DFT results

Formula; Space group; System; Method; Remark; Result
Ta; Im-3m; in shear on (001) along [100], other stresses relaxed; DFT (r2SCAN); -; "shortest Ta–Ta bond length at peak stress among bonds present in the unstrained crystal 2.7 Å; maximum Ta-Ta distance at maximum stress among pairs that are neighbors at zero strain 3.51 Å"
near-interface hydrogen interstitial in a-HfO₂/ML-WS₂; -; 0.4 Å into the monolayer WS2 from interface 2, bonded to 1 O at charge +1, bonded to 1 Hf at charge -1; HISS; "one site in one model; the same calculation in HSE06 missed its lab check"; disproportionation energy U_eff for 2 D^q → D^(q+1) + D^(q−1), q = 0 -3.47 eV
an isolated pair of neutral Ar and Sb atoms; -; lowest electronic state found, relative to the separate atoms; scalar-relativistic LDA; not checked against measurements; "interaction potential at an internuclear distance of 2 Å 3.642 eV; interaction potential at an internuclear distance of 2.2 Å 1.960 eV; interaction potential at an internuclear distance of 2.4 Å 1.274 eV; interaction potential at an internuclear distance of 2.6 Å 0.768 eV; interaction potential at an internuclear distance of 2.8 Å 0.355 eV; interaction potential at an internuclear distance of 3 Å 0.138 eV"
the gas-phase reaction Rh(C5Me5)(chd) + H2 → RhH(chd) + C5Me5H; -; chd: 1,3-cyclohexadiene; transition-state theory on r²SCAN-D4//PBE0-D3(BJ); "not checked against measurements; the saddle lies below the separated products; oxidative addition wasn't searched"; "log10 of the pseudo-first-order rate coefficient (s⁻¹) at 200 °C under 100 Pa of the co-reactant -16.2; log10 of the pseudo-first-order rate coefficient (s⁻¹) at 300 °C under 100 Pa of the co-reactant -11.5; log10 of the pseudo-first-order rate coefficient (s⁻¹) at 400 °C under 100 Pa of the co-reactant -8.6"